Computed values

r2SCAN predicts that an O atom (bonded to 2 In and 1 Ga; to 2 In, 1 Ga and 1 Zn without the defect; 3.24 Å from the defect) at an O vacancy (charge +2; the missing O was bonded to 1 In and 3 Zn; nearest metals Zn at 1.9 Å, Zn at 2.1 Å, In at 2.6 Å, Zn at 2.9 Å and Ga at 3.3 Å) in amorphous InGaZnO4 (cooled at 270 K/ps) (remark: not checked against measurements; a learned potential made the glass; includes a lasting rearrangement of the glass; without the cell's charged background, about 0.2 eV higher per unit of positive charge; with the core hole its sign may differ) has an initial-state oxygen 1s core-electron binding energy minus its mean value in the film without defects of -0.50 eV and an initial-state chemical shift of the O 1s XPS binding energy from the same atom's defect-free value of -0.43 eV.